First-principles data

PBE run on Zr3TiN4 (space group Pmmm), biaxially strained by +1.6% in the (010) plane finished: longest Zr bond length in the first coordination shell = 2.337 Å, (010) out-of-plane strain = -0.760 %